{"compound": "BaSm₂PtO₅", "space_group": "P4/mbm, no. 127", "system": "at a temperature of 300 K", "method": "r²SCAN", "lattice thermal conductivity within one 100 nm grain (a) [W/(m K)]": 2.4, "lattice thermal conductivity within one 100 nm grain (b) [W/(m K)]": 2.4, "lattice thermal conductivity within one 100 nm grain (c) [W/(m K)]": 3.0}
{"compound": "BaTiOF4", "space_group": "Pbcm", "system": "F 1s core level, reference: LiF, in space group 225", "method": "r²SCAN", "binding energy shift [eV]": 0.16, "initial state part of the shift [eV]": 1.51, "screening part of the shift [eV]": -1.35}
{"compound": "Zn₂GeSiAs₄", "space_group": "I-42m, no. 121", "method": "HSE06 + spin-orbit coupling", "undoped conductivity over relaxation time (a, 300 K) [×10¹⁸ per Ω m s]": 0.0011, "undoped conductivity over relaxation time (a, 600 K) [×10¹⁸ per Ω m s]": 0.12, "undoped conductivity over relaxation time (a, 900 K) [×10¹⁸ per Ω m s]": 0.78, "undoped conductivity over relaxation time (c, 300 K) [×10¹⁸ per Ω m s]": 0.00076, "undoped conductivity over relaxation time (c, 600 K) [×10¹⁸ per Ω m s]": 0.083, "undoped conductivity over relaxation time (c, 900 K) [×10¹⁸ per Ω m s]": 0.54}
{"compound": "Cs₂Cd(SeO₃)₂", "space_group": "R-3m, no. 166", "method": "r²SCAN", "calculated band gap [eV]": 4.36}
{"compound": "CsMnF4·2H2O", "space_group": "C2/c", "method": "r²SCAN+U", "rms displacement at 298 K (O, a) [Å]": 0.155, "rms displacement at 298 K (O, b) [Å]": 0.201, "rms displacement at 298 K (O, c) [Å]": 0.148, "rms displacement at 298 K (H, a) [Å]": 0.178, "rms displacement at 298 K (H, b) [Å]": 0.215, "rms displacement at 298 K (H, c) [Å]": 0.183}
{"compound": "SiAsSe₃", "space_group": "R-3, no. 148", "method": "r²SCAN + spin-orbit coupling", "undoped Seebeck coefficient (900 K) [μV/K]": 46}
{"compound": "In2S3", "space_group": "Cmc21", "system": "at 600 K", "method": "r²SCAN+rVV10", "frequency below which heat is carried in 100 nm grains (50%) [cm-1]": 43, "frequency below which heat is carried in 100 nm grains (90%) [cm-1]": 98}
{"compound": "Sr₆GeO₈", "space_group": "Fm-3m, no. 225", "method": "r²SCAN", "electronic permittivity": 3.42, "ionic permittivity": 10.8, "refractive index": 1.85, "birefringence": 0.000, "reflectance below the gap": 0.089, "electronic polarisability [Å³ per formula unit]": 26.8}
{"compound": "huntite-type YGa3(BO3)4", "space_group": "R32", "system": "holes", "method": "r²SCAN + spin-orbit coupling", "remark": "The holes are so heavy that they may hop rather than move in bands, which the calculation assumes", "Seebeck coefficient at 300 K (doping 1e+18 per cm³) [μV/K]": 756, "Seebeck coefficient at 300 K (doping 1e+19 per cm³) [μV/K]": 557, "Seebeck coefficient at 300 K (doping 1e+20 per cm³) [μV/K]": 359, "Seebeck coefficient at 300 K (doping 1e+21 per cm³) [μV/K]": 159}
{"compound": "alpha-Ta₂C", "space_group": "P-3m1, no. 164", "system": "at a temperature of 300 K", "expt.": "thermal conductivity 36 W/(m K) (ceramic, 293 K, pressed and sintered)", "method": "r²SCAN", "remark": "metallic, and in good metals electrons carry most of the heat; the lattice part leaves out scattering by electrons, so may be too high", "electronic thermal conductivity by Wiedemann Franz at 300 K [W/(m K)]": 52, "lattice thermal conductivity (a) [W/(m K)]": 300, "lattice thermal conductivity (b) [W/(m K)]": 300, "lattice thermal conductivity (c) [W/(m K)]": 92}
{"compound": "Bi₂Sb₂Te₃Se₃", "space_group": "R3m, no. 160", "method": "r²SCAN+rVV10", "rms displacement at 298 K (Bi, c) [Å]": 0.136, "rms displacement at 298 K (Bi, perpendicular to c) [Å]": 0.105, "rms displacement at 298 K (Sb, c) [Å]": 0.148, "rms displacement at 298 K (Sb, perpendicular to c) [Å]": 0.110, "rms displacement at 298 K (Te, c) [Å]": 0.128, "rms displacement at 298 K (Te, perpendicular to c) [Å]": 0.103}
{"compound": "B31 NiSi", "system": "at a temperature of 300 K", "method": "r²SCAN", "remark": "metallic, and in good metals electrons carry most of the heat; the lattice part leaves out scattering by electrons, so may be too high", "electronic thermal conductivity by Wiedemann Franz at 300 K [W/(m K)]": 79, "lattice thermal conductivity [W/(m K)]": 12, "isotopically pure lattice thermal conductivity [W/(m K)]": 12, "lattice thermal conductivity in 100 nm grains [W/(m K)]": 7.7, "lattice thermal diffusivity [mm²/s]": 3.8, "isochoric heat capacity [MJ/(m³ K)]": 3.02, "heat capacity weighted anharmonic linewidth percent of frequency": 0.99}